Calculated properties

TaNbSe5 (P1) | HSE06@PBE | theoretical band gap 0.81 eV
In₂MgO₆Zn₂ (R3m, No. 160) | DFT-PBEsol | cell volume per atom 12.8 Å³/atom
ReSTe (F4̄3m, No. 216) | PET-OMat-S (machine-learned potential) | incompressibility 72 GPa
Cd₃SeTe₂ (C2/m, No. 12) | PET-MAD-S 1.6 (machine-learned potential) | E_form -0.48 eV/atom